Relaxed structures from a DFT study of interstitial H near the interface of Al2SiO5 on GaN(0001)

They can include metastable forms and reference structures, such as a clean host or a free molecule. Learned potentials proposed many of the starting structures, and made any amorphous part.

A periodic cell (Al30Ga75H5N75O76Si15, net moment 1 μB), relaxed in r2SCAN:
276
Lattice="11.4785 0 0 -0.4415 11.47 0 0.5053 -0.5656 23.5528" pbc="T T T"
N 3.587 0.907 0.022
N 10.278 7.832 0.047
N 7.232 8.595 0.029
N 0.994 10.121 0.029
N 0.469 1.649 0.054
N 2.696 3.946 0.067
N 8.066 5.537 0.06
N 9.383 10.863 0.067
Ga 8.458 0.709 0.502
Ga 5.382 1.482 0.493
Ga 7.566 3.719 0.545
Ga 3.64 7.522 0.519
Ga 10.688 2.99 0.641
Ga 4.505 4.503 0.568
Ga 1.41 5.272 0.602
Ga 9.872 5.981 0.578
Ga 6.694 6.814 0.612
Ga 0.582 8.316 0.64
Ga 5.844 9.819 0.557
Ga 2.816 10.539 0.585
Ga 2.245 2.177 0.679
Ga 8.931 9.072 0.702
Ga -0.33 11.365 0.712
N 8.471 0.669 2.481
N 5.394 1.427 2.474
N 7.593 3.719 2.509
N 4.509 4.482 2.538
N 9.818 6.006 2.535
N 3.625 7.547 2.51
N 5.841 9.866 2.524
N 2.752 10.598 2.549
N 2.293 2.17 2.604
N 10.69 2.957 2.587
N 1.423 5.261 2.55
N 6.722 6.796 2.569
N 0.558 8.308 2.576
N 8.937 9.092 2.616
N -0.343 11.358 2.631
Ga 6.714 0.17 3.168
Ga 3.642 0.904 3.193
Ga 0.531 1.681 3.248
Ga 8.909 2.45 3.169
Ga 5.828 3.211 3.155
Ga 2.751 3.974 3.181
Ga 11.14 4.748 3.197
Ga 8.04 5.505 3.165
Ga 4.946 6.272 3.16
Ga 1.897 7.024 3.181
Ga 10.249 7.786 3.178
Ga 7.151 8.58 3.196
Ga 4.074 9.324 3.173
Ga 1.002 10.093 3.232
Ga 9.354 10.88 3.224
N 6.722 0.166 5.132
N 8.923 2.444 5.127
N 5.829 3.212 5.114
N 2.75 3.958 5.139
N 11.142 4.739 5.144
N 8.034 5.499 5.122
N 4.947 6.275 5.121
N 1.896 7.003 5.111
N 10.221 7.789 5.11
N 4.062 9.338 5.143
N 3.628 0.905 5.154
N 0.543 1.671 5.197
N 7.15 8.583 5.15
N 0.98 10.072 5.197
N 9.376 10.874 5.173
Ga 0.532 8.241 5.675
Ga 8.488 0.67 5.797
Ga 5.391 1.439 5.772
Ga 2.316 2.188 5.813
Ga 10.686 2.958 5.779
Ga 7.592 3.716 5.758
Ga 4.51 4.495 5.762
Ga 1.437 5.234 5.777
Ga 9.801 6.006 5.757
Ga 6.707 6.785 5.755
Ga 3.639 7.55 5.778
Ga 8.924 9.082 5.777
Ga 5.821 9.853 5.789
Ga 2.743 10.6 5.836
Ga 11.585 -0.114 5.851
N 0.46 7.903 7.553
N 8.507 0.671 7.749
N 5.407 1.473 7.721
N 10.679 2.986 7.73
N 7.593 3.713 7.713
N 4.507 4.51 7.72
N 1.447 5.186 7.726
N 9.775 5.979 7.7
N 6.7 6.795 7.709
N 3.632 7.562 7.732
N 8.939 9.092 7.737
N 5.815 9.862 7.746
N 11.569 -0.037 7.82
N 2.317 2.187 7.789
N 2.784 10.664 7.803
H 0.699 8.837 7.962
Ga 6.724 0.191 8.342
Ga 11.141 4.757 8.347
Ga 8.021 5.507 8.306
Ga 10.196 7.747 8.346
Ga 7.152 8.58 8.35
Ga 3.688 0.956 8.427
Ga 0.513 1.753 8.408
Ga 8.931 2.464 8.376
Ga 5.828 3.253 8.362
Ga 2.771 3.973 8.398
Ga 4.945 6.284 8.391
Ga 1.917 6.943 8.373
Ga 4.05 9.33 8.444
Ga 9.371 10.863 8.446
Ga 1.068 10.426 8.711
N 8.076 5.565 10.235
N 6.713 0.242 10.266
N 8.948 2.503 10.342
N 5.82 3.287 10.312
N 11.166 4.78 10.304
N 1.895 7.074 10.301
N 10.32 7.84 10.278
N 7.154 8.58 10.289
N 3.654 0.944 10.405
N 0.499 1.729 10.377
N 2.745 4.021 10.37
N 4.94 6.276 10.352
N 4.068 9.322 10.402
N 9.32 10.876 10.432
N 1.012 10.294 10.696
Ga 5.419 1.492 10.946
Ga 2.288 2.224 10.909
Ga 7.603 3.813 10.857
Ga 9.836 6.068 10.853
Ga 6.719 6.795 10.887
Ga 0.602 8.384 10.913
Ga 5.857 9.893 10.888
Ga 8.435 0.726 10.977
Ga 10.693 3.039 10.988
Ga 1.43 5.321 10.962
Ga 8.917 9.032 11.009
Ga 11.463 -0.002 11.141
Ga 4.503 4.527 11.05
Ga 3.64 7.538 11.106
Ga 2.872 10.636 11.218
H 9.013 8.651 12.486
O 6.08 10.357 12.589
O 7.57 3.859 12.706
O 9.793 5.708 12.7
O 6.843 6.436 12.677
O 0.961 8.184 12.737
O 8.341 1.114 12.846
O 5.454 1.835 12.809
O 2.231 2.114 12.773
O 11.097 3.193 12.898
O 4.168 4.183 12.921
O 1.19 5.469 12.863
O 3.573 7.089 12.883
O 11.064 0.43 12.965
O 3.417 10.455 12.957
Al 7.107 2.292 13.415
Al 11.137 4.869 13.494
Al 8.193 5.458 13.508
Al 0.611 1.825 13.55
Al 3.867 2.259 13.62
Al 2.16 6.673 13.787
Al 9.486 0.227 13.923
O 8.15 10.123 14.04
Si 6.459 10.102 14.097
Si 0.567 8.841 14.164
Al 6.356 7.073 14.283
O 1.358 10.223 14.421
Si 2.895 10.82 14.419
Si 4.288 4.788 14.452
O 10.51 8.909 14.47
O 8.132 7.065 14.62
O 5.935 8.678 14.625
O 3.449 0.925 14.681
O 5.571 5.625 14.849
O 8.769 4.503 14.878
Al 8.853 8.659 14.857
O 7.112 2.432 15.085
O 4.098 3.277 15.144
O 2.958 5.536 15.102
O 1.171 7.566 15.073
O 6.463 -0.255 15.152
O 0.788 1.771 15.222
O 11.2 5.279 15.27
O 9.72 0.797 15.5
O 3.56 10.303 15.879
Si 9.77 4.785 16.038
Al 0.112 6.784 16.425
O 8.65 9.254 16.434
Al 1.067 0.853 16.595
Si 6.672 2.459 16.578
Al 5.624 -0.353 16.66
O 5.305 1.543 16.84
Al 3.631 2.421 16.753
O 10.115 3.406 16.877
O 0.773 10.604 16.873
Al 9.493 1.411 17.046
O 1.776 3.546 16.984
Al 2.79 5.073 16.972
O 9.697 6.142 16.962
O 6.618 3.913 17.225
O 2.689 1.01 17.334
O 1.469 6.211 17.418
O 11.166 8.176 17.392
Al 2.665 10.672 17.425
O 7.761 1.61 17.523
Al 0.246 3.27 17.724
O 4.016 3.907 17.75
O 3.894 6.63 17.691
O 6.714 6.803 17.729
Si 8.151 9.72 17.84
O 6.535 10.143 17.754
O 11.314 1.415 17.901
Si 0.396 9.449 17.967
Al 8.433 6.75 18.231
O 2.029 9.084 18.206
O 4.223 10.841 18.236
O 9.359 -0.258 18.252
Si 5.325 6.913 18.52
Al 2.417 7.35 18.451
Al 5.569 4.091 18.597
O 8.44 8.46 18.833
O 11.324 4.105 19.202
Al 5.451 10.078 19.223
O 11.243 10.213 19.205
Al 10.748 0.166 19.26
O 8.822 5.309 19.263
O 4.964 8.318 19.276
Al 7.54 1.72 19.38
O 9.168 2.536 19.405
O 5.389 5.596 19.545
O 6.201 2.813 19.63
Si 9.745 4.082 19.66
O 7.091 0.073 19.965
O 2.064 6.958 20.047
O 10.677 0.9 20.914
O 5.352 10.021 21.087
O 1.742 -0.383 21.292
O 7.672 1.971 21.33
O 1.418 2.549 21.284
O 10.092 3.799 21.288
O 2.329 4.712 21.284
O 9.385 7.293 21.283
O 6.354 7.489 21.332
O 2.93 9.04 21.348
O 8.045 9.851 21.341
O 4.61 2.596 21.401
O 0.232 8.635 21.438
Si 6.239 2.923 21.503
Al 0.453 4.215 21.522
O 6.696 4.467 21.488
Al 5.671 5.866 21.496
O 0.271 6.007 21.451
Si 2.423 6.339 21.484
O 4.053 6.671 21.491
Al 4.608 8.43 21.514
Si 6.758 10.795 21.481
Al 9.434 2.128 21.559
Al 7.929 8.131 21.681
Al 0.833 0.979 21.755
Al 3.049 3.189 21.773
Si 10.871 7.302 21.842
Si 1.519 9.58 21.805
H 4.045 0.341 22.554
H 8.52 4.977 22.593
H 9.892 10.228 22.6
N 7.18 -0.351 23.254
N 9.463 1.917 23.441
N 6.312 2.676 23.407
N 2.312 6.505 23.354
N 11.688 4.147 23.48
N 5.474 5.702 23.514
N 4.628 8.726 23.482

A periodic cell (Al30Ga75H5N75O76Si15, charge -1), relaxed in r2SCAN:
276
Lattice="11.4785 0 0 -0.4415 11.47 0 0.5053 -0.5656 23.5528" pbc="T T T"
N 3.585 0.925 0.008
N 7.24 8.6 0.033
N 0.995 10.133 0.028
N 0.462 1.659 0.052
N 2.696 3.969 0.075
N 8.074 5.55 0.08
N 10.282 7.845 0.063
N 9.387 10.864 0.069
Ga 8.468 0.721 0.491
Ga 5.385 1.494 0.485
Ga 3.636 7.523 0.531
Ga 7.568 3.731 0.56
Ga 4.509 4.512 0.585
Ga 1.416 5.295 0.634
Ga 9.874 6.005 0.621
Ga 6.695 6.826 0.634
Ga 5.849 9.825 0.556
Ga 2.819 10.554 0.582
Ga 2.239 2.196 0.674
Ga 10.686 3.001 0.654
Ga 0.586 8.333 0.663
Ga 8.932 9.078 0.731
Ga -0.327 11.374 0.724
N 8.492 0.689 2.458
N 5.4 1.441 2.45
N 7.592 3.738 2.522
N 3.61 7.534 2.506
N 5.849 9.877 2.505
N 2.763 10.615 2.53
N 2.278 2.203 2.584
N 10.688 2.981 2.593
N 4.512 4.485 2.55
N 1.421 5.293 2.579
N 9.823 6.04 2.575
N 6.72 6.813 2.586
N 0.564 8.337 2.593
N 8.942 9.098 2.643
N -0.334 11.373 2.637
Ga 6.73 0.186 3.144
Ga 4.079 9.318 3.149
Ga 3.636 0.934 3.166
Ga 8.909 2.465 3.178
Ga 5.828 3.207 3.187
Ga 2.748 3.995 3.196
Ga 11.14 4.766 3.222
Ga 8.039 5.525 3.194
Ga 4.944 6.277 3.179
Ga 1.883 7.06 3.236
Ga 10.275 7.821 3.244
Ga 7.144 8.602 3.234
Ga 9.359 10.895 3.232
Ga 0.529 1.699 3.252
Ga 1.028 10.119 3.263
N 6.798 0.196 5.064
N 3.574 0.991 5.08
N 8.93 2.474 5.132
N 5.825 3.182 5.14
N 8.041 5.523 5.15
N 4.952 6.258 5.134
N 4.061 9.256 5.066
N 0.523 1.7 5.196
N 2.734 4.003 5.153
N 11.139 4.761 5.166
N 1.855 7.052 5.179
N 10.271 7.836 5.188
N 7.133 8.615 5.18
N 1.041 10.132 5.206
N 9.394 10.885 5.176
Ga 0.128 -0.101 5.834
Ga 8.504 0.689 5.779
Ga 5.364 1.336 5.808
Ga 2.298 2.22 5.795
Ga 10.682 2.98 5.791
Ga 7.579 3.723 5.768
Ga 4.518 4.477 5.773
Ga 1.426 5.274 5.8
Ga 9.813 6.041 5.781
Ga 6.702 6.815 5.773
Ga 3.641 7.538 5.781
Ga 0.571 8.361 5.832
Ga 8.909 9.103 5.801
Ga 5.745 9.938 5.823
Ga 2.889 10.649 5.851
H 4.504 11.121 6.457
N 8.49 0.682 7.741
N 10.696 2.973 7.746
N 7.606 3.733 7.727
N 4.501 4.517 7.732
N 9.833 6.033 7.727
N 6.709 6.786 7.73
N 3.645 7.565 7.739
N 11.559 -0.1 7.807
N 5.39 1.503 7.782
N 2.305 2.199 7.778
N 1.435 5.272 7.752
N 0.565 8.348 7.791
N 8.94 9.085 7.761
N 5.864 9.828 7.807
N 2.704 10.598 7.851
Ga 6.702 0.188 8.347
Ga 8.054 5.527 8.309
Ga 3.646 0.91 8.413
Ga 0.526 1.69 8.393
Ga 8.931 2.465 8.37
Ga 5.825 3.265 8.377
Ga 2.755 3.997 8.388
Ga 11.153 4.755 8.359
Ga 4.942 6.286 8.397
Ga 1.895 7.059 8.392
Ga 10.279 7.817 8.367
Ga 7.174 8.56 8.386
Ga 4.073 9.334 8.432
Ga 9.341 10.864 8.423
Ga 0.971 10.128 8.496
N 8.076 5.542 10.244
N 6.71 0.224 10.281
N 8.947 2.484 10.339
N 5.816 3.274 10.332
N 11.168 4.749 10.317
N 1.9 7.051 10.334
N 10.311 7.805 10.313
N 7.159 8.554 10.336
N 3.635 0.913 10.398
N 0.502 1.686 10.367
N 2.742 4 10.366
N 4.938 6.259 10.365
N 4.071 9.292 10.396
N 9.306 10.853 10.414
N 0.967 10.161 10.526
Ga 5.402 1.468 10.934
Ga 2.287 2.2 10.889
Ga 7.601 3.79 10.857
Ga 9.831 6.034 10.856
Ga 6.717 6.769 10.898
Ga 5.849 9.876 10.896
Ga 8.436 0.709 10.964
Ga 10.697 2.999 10.975
Ga 4.499 4.509 11.047
Ga 1.436 5.295 10.957
Ga 0.583 8.312 10.96
Ga 8.919 9.013 11.023
Ga 11.48 -0.07 11.058
Ga 3.644 7.523 11.122
Ga 2.815 10.587 11.117
H 9.065 8.668 12.506
O 6.002 10.332 12.615
O 7.577 3.827 12.709
O 9.791 5.675 12.711
O 6.832 6.397 12.69
O 8.341 1.084 12.84
O 5.448 1.816 12.805
O 2.227 2.096 12.758
O 0.965 8.161 12.781
O 11.079 0.373 12.918
O 11.093 3.156 12.892
O 4.156 4.166 12.922
O 1.189 5.449 12.867
O 3.573 7.076 12.906
O 3.303 10.439 12.893
Al 7.104 2.26 13.409
Al 0.609 1.778 13.518
Al 11.142 4.832 13.485
Al 8.187 5.427 13.506
Al 3.861 2.244 13.605
Al 2.144 6.668 13.789
Al 9.497 0.187 13.89
O 8.134 10.095 14.019
Si 6.445 10.077 14.101
Si 0.552 8.822 14.201
Al 6.348 7.043 14.29
O 1.327 10.213 14.447
Si 2.869 10.801 14.383
Si 4.269 4.771 14.451
O 10.495 8.888 14.497
O 8.126 7.04 14.622
O 5.942 8.65 14.645
O 3.455 0.9 14.657
O 8.729 4.484 14.893
O 5.55 5.604 14.862
Al 8.831 8.637 14.851
O 7.101 2.402 15.081
O 4.082 3.256 15.14
O 2.939 5.516 15.105
O 1.156 7.545 15.105
O 6.467 -0.278 15.162
O 0.777 1.724 15.194
O 11.186 5.244 15.265
O 9.718 0.752 15.475
O 3.546 10.279 15.847
Si 9.755 4.756 16.029
Al 0.091 6.752 16.444
O 8.625 9.239 16.424
Al 1.051 0.815 16.572
Si 6.66 2.44 16.574
Al 5.605 -0.369 16.651
Al 3.611 2.402 16.745
O 5.292 1.523 16.839
O 10.1 3.362 16.844
O 0.75 10.57 16.878
Al 9.481 1.382 17.015
O 1.771 3.511 16.956
Al 2.777 5.048 16.965
O 9.695 6.111 16.96
O 6.595 3.895 17.217
O 2.675 0.976 17.305
O 1.457 6.178 17.427
O 11.15 8.142 17.422
Al 2.649 10.637 17.396
O 7.759 1.603 17.521
Al 11.712 3.24 17.688
O 3.885 6.611 17.685
O 6.708 6.784 17.726
O 3.997 3.884 17.753
Si 8.14 9.706 17.835
O 6.526 10.134 17.758
O 11.305 1.39 17.88
Si 0.382 9.421 17.982
O 9.356 -0.275 18.239
Al 8.427 6.735 18.229
O 2.019 9.057 18.199
O 4.204 10.811 18.217
Si 5.317 6.898 18.515
Al 2.409 7.325 18.45
Al 5.552 4.079 18.595
O 8.436 8.445 18.824
O 11.311 4.109 19.136
Al 5.436 10.062 19.215
O 11.232 10.2 19.213
Al 10.74 0.157 19.255
O 8.819 5.305 19.267
O 4.959 8.305 19.262
Al 7.54 1.726 19.384
O 9.167 2.539 19.409
O 5.376 5.585 19.542
O 6.197 2.812 19.63
Si 9.759 4.083 19.646
O 7.089 0.08 19.964
O 2.06 6.959 20.052
O 10.677 0.903 20.904
O 5.351 10.015 21.074
O 1.739 -0.376 21.288
O 7.676 1.985 21.327
O 1.415 2.563 21.301
O 10.123 3.803 21.273
O 2.322 4.723 21.297
O 9.389 7.295 21.291
O 6.354 7.492 21.331
O 2.926 9.045 21.346
O 8.042 9.845 21.327
O 4.611 2.622 21.403
O 0.231 8.64 21.443
Si 6.245 2.938 21.512
O 6.707 4.479 21.482
Al 5.671 5.871 21.508
O 0.272 6.015 21.464
Si 2.418 6.35 21.494
O 4.051 6.674 21.493
Al 4.604 8.433 21.529
Si 6.757 10.793 21.473
Al 9.438 2.14 21.552
Al 0.459 4.229 21.578
Al 7.931 8.129 21.691
Al 0.829 0.986 21.756
Al 3.05 3.206 21.787
Si 1.517 9.588 21.809
Si 10.871 7.31 21.86
H 4.04 0.359 22.541
H 8.539 4.998 22.613
H 9.905 10.212 22.604
N 7.183 -0.343 23.238
N 9.467 1.935 23.433
N 6.317 2.692 23.403
N 2.309 6.521 23.36
N 11.69 4.167 23.512
N 5.479 5.71 23.517
N 4.629 8.73 23.481

A periodic cell (Al30Ga75H5N75O76Si15, charge -1), relaxed in r2SCAN:
276
Lattice="11.4785 0 0 -0.4415 11.47 0 0.5053 -0.5656 23.5528" pbc="T T T"
N 3.588 0.926 0.016
N 0.469 1.669 0.047
N 10.28 7.845 0.046
N 7.242 8.601 0.032
N 0.992 10.137 0.02
N 2.698 3.959 0.077
N 8.074 5.553 0.079
N 9.373 10.87 0.062
Ga 8.456 0.724 0.505
Ga 5.38 1.496 0.504
Ga 3.64 7.533 0.535
Ga 7.569 3.736 0.561
Ga 4.506 4.52 0.588
Ga 1.414 5.287 0.621
Ga 9.876 6.008 0.617
Ga 6.693 6.827 0.633
Ga 0.584 8.331 0.643
Ga 5.855 9.833 0.552
Ga 2.818 10.556 0.58
Ga 2.246 2.188 0.693
Ga 10.687 3.004 0.652
Ga 8.939 9.078 0.724
Ga -0.339 11.383 0.699
N 8.468 0.693 2.478
N 5.389 1.446 2.48
N 7.593 3.745 2.522
N 3.616 7.558 2.509
N 5.869 9.887 2.499
N 2.758 10.613 2.528
N 2.293 2.181 2.614
N 10.685 2.982 2.591
N 4.507 4.503 2.554
N 1.422 5.274 2.558
N 9.827 6.046 2.571
N 6.717 6.813 2.585
N 0.566 8.331 2.564
N 8.957 9.097 2.636
N -0.361 11.391 2.604
Ga 4.097 9.341 3.147
Ga 6.713 0.189 3.17
Ga 3.638 0.903 3.221
Ga 8.907 2.471 3.18
Ga 5.825 3.229 3.175
Ga 2.748 3.988 3.201
Ga 11.14 4.769 3.219
Ga 8.045 5.534 3.193
Ga 4.935 6.298 3.199
Ga 1.883 7.045 3.208
Ga 7.164 8.596 3.211
Ga 0.993 10.124 3.209
Ga 9.349 10.899 3.225
Ga 0.525 1.7 3.252
Ga 10.294 7.822 3.256
N 6.725 0.198 5.13
N 8.918 2.47 5.135
N 5.824 3.23 5.131
N 8.048 5.534 5.149
N 1.854 6.978 5.114
N 4.162 9.366 5.064
N 0.923 10.179 5.115
N 3.62 0.881 5.174
N 0.528 1.711 5.196
N 2.746 3.96 5.157
N 11.129 4.754 5.162
N 4.922 6.313 5.151
N 10.314 7.841 5.198
N 7.187 8.591 5.16
N 9.347 10.899 5.17
Ga 11.557 -0.075 5.817
Ga 8.476 0.697 5.796
Ga 5.369 1.442 5.779
Ga 2.319 2.176 5.813
Ga 10.679 2.983 5.792
Ga 7.59 3.744 5.767
Ga 4.502 4.527 5.774
Ga 1.428 5.245 5.783
Ga 9.829 6.059 5.782
Ga 6.69 6.808 5.77
Ga 3.566 7.646 5.826
Ga 8.956 9.093 5.799
Ga 5.855 9.871 5.772
Ga 0.68 8.376 5.863
Ga 2.727 10.484 5.855
H 2.335 8.852 6.465
N 5.384 1.466 7.733
N 10.694 2.979 7.747
N 7.601 3.733 7.725
N 4.505 4.503 7.733
N 1.434 5.281 7.743
N 9.828 6.037 7.731
N 6.711 6.793 7.726
N 5.818 9.868 7.738
N 11.564 -0.095 7.796
N 8.493 0.688 7.75
N 2.301 2.213 7.79
N 3.679 7.53 7.798
N 0.524 8.349 7.845
N 8.921 9.096 7.759
N 2.755 10.663 7.853
Ga 6.709 0.192 8.342
Ga 8.053 5.533 8.309
Ga 3.642 0.945 8.432
Ga 0.523 1.695 8.394
Ga 8.933 2.474 8.374
Ga 5.823 3.244 8.36
Ga 2.749 4.012 8.389
Ga 11.154 4.765 8.358
Ga 4.959 6.265 8.418
Ga 1.893 7.071 8.396
Ga 10.253 7.823 8.388
Ga 7.144 8.582 8.357
Ga 4.054 9.325 8.431
Ga 9.349 10.866 8.426
Ga 0.994 10.135 8.48
N 8.072 5.547 10.243
N 6.706 0.225 10.273
N 8.944 2.49 10.341
N 5.814 3.263 10.315
N 11.165 4.756 10.319
N 1.896 7.054 10.341
N 10.292 7.812 10.337
N 7.137 8.568 10.304
N 3.637 0.929 10.412
N 0.499 1.692 10.369
N 2.739 4.007 10.368
N 4.944 6.25 10.384
N 4.067 9.299 10.396
N 9.305 10.857 10.416
N 0.973 10.172 10.516
Ga 5.403 1.467 10.945
Ga 2.282 2.211 10.895
Ga 7.594 3.795 10.853
Ga 9.826 6.037 10.864
Ga 6.718 6.779 10.896
Ga 5.838 9.882 10.897
Ga 8.434 0.713 10.962
Ga 10.695 3.006 10.977
Ga 4.499 4.503 11.048
Ga 1.433 5.302 10.961
Ga 0.578 8.321 10.952
Ga 8.897 9.019 11.02
Ga 11.482 -0.065 11.057
Ga 3.643 7.521 11.12
Ga 2.814 10.596 11.12
H 8.971 8.666 12.506
O 6.013 10.342 12.611
O 7.568 3.838 12.706
O 9.789 5.678 12.717
O 6.842 6.418 12.69
O 8.34 1.093 12.838
O 5.45 1.822 12.81
O 2.224 2.104 12.763
O 0.97 8.174 12.775
O 11.079 0.379 12.918
O 11.091 3.161 12.895
O 4.156 4.165 12.924
O 1.187 5.455 12.872
O 3.575 7.083 12.908
O 3.308 10.45 12.895
Al 7.105 2.27 13.41
Al 0.607 1.784 13.521
Al 11.141 4.836 13.49
Al 8.185 5.436 13.51
Al 3.86 2.251 13.608
Al 2.142 6.677 13.787
Al 9.498 0.198 13.892
O 8.132 10.111 14.031
Si 6.445 10.089 14.102
Si 0.55 8.831 14.194
Al 6.349 7.054 14.29
O 1.327 10.22 14.446
Si 2.868 10.809 14.385
Si 4.269 4.778 14.451
O 10.49 8.9 14.476
O 8.125 7.048 14.632
O 5.94 8.661 14.643
O 3.453 0.908 14.661
O 8.728 4.49 14.895
O 5.552 5.612 14.855
Al 8.831 8.647 14.851
O 7.1 2.411 15.082
O 4.081 3.265 15.144
O 2.941 5.525 15.106
O 1.149 7.553 15.1
O 6.459 -0.266 15.158
O 0.777 1.731 15.197
O 11.185 5.249 15.269
O 9.717 0.767 15.476
O 3.544 10.286 15.85
Si 9.753 4.763 16.032
Al 0.092 6.758 16.442
O 8.637 9.248 16.427
Al 1.051 0.822 16.575
Si 6.658 2.447 16.574
Al 5.603 -0.361 16.651
Al 3.61 2.409 16.747
O 5.29 1.531 16.84
O 10.1 3.37 16.85
O 0.752 10.577 16.879
Al 9.48 1.392 17.017
O 1.77 3.52 16.96
Al 2.778 5.056 16.965
O 9.695 6.118 16.964
O 6.595 3.901 17.219
O 2.675 0.984 17.309
O 1.458 6.186 17.427
O 11.151 8.15 17.418
Al 2.649 10.645 17.399
O 7.755 1.607 17.519
Al 11.712 3.246 17.694
O 3.887 6.618 17.688
O 6.709 6.79 17.725
O 3.997 3.891 17.756
Si 8.141 9.713 17.834
O 6.526 10.14 17.754
O 11.305 1.397 17.883
Si 0.381 9.428 17.981
O 9.353 -0.266 18.241
Al 8.427 6.741 18.232
O 2.018 9.064 18.203
O 4.205 10.817 18.219
Si 5.319 6.904 18.517
Al 2.409 7.331 18.453
Al 5.553 4.084 18.597
O 8.432 8.453 18.825
O 11.31 4.108 19.148
Al 5.439 10.07 19.215
O 11.227 10.204 19.211
Al 10.738 0.163 19.255
O 8.817 5.306 19.267
O 4.963 8.312 19.263
Al 7.537 1.729 19.381
O 9.164 2.539 19.404
O 5.382 5.59 19.543
O 6.196 2.816 19.631
Si 9.753 4.082 19.649
O 7.085 0.083 19.962
O 2.064 6.956 20.054
O 10.676 0.906 20.907
O 5.349 10.023 21.075
O 1.737 -0.375 21.282
O 7.673 1.983 21.33
O 1.417 2.565 21.289
O 10.113 3.799 21.276
O 2.329 4.722 21.299
O 9.386 7.306 21.277
O 6.357 7.497 21.33
O 2.929 9.048 21.342
O 8.038 9.856 21.332
O 4.611 2.612 21.406
O 0.257 6.009 21.447
O 0.236 8.637 21.432
Si 6.242 2.935 21.516
O 6.703 4.477 21.488
Al 5.677 5.875 21.508
Si 2.433 6.348 21.493
O 4.059 6.68 21.488
Al 4.608 8.438 21.527
Si 6.753 10.803 21.476
Al 9.435 2.137 21.56
Al 0.455 4.229 21.565
Al 7.932 8.138 21.69
Al 0.833 0.991 21.751
Al 3.05 3.2 21.788
Si 10.869 7.309 21.844
Si 1.518 9.589 21.802
H 4.048 0.37 22.549
H 8.539 5 22.612
H 9.869 10.225 22.597
N 7.177 -0.336 23.243
N 9.464 1.933 23.441
N 6.315 2.692 23.414
N 2.314 6.519 23.352
N 11.686 4.167 23.501
N 5.477 5.714 23.516
N 4.633 8.737 23.48
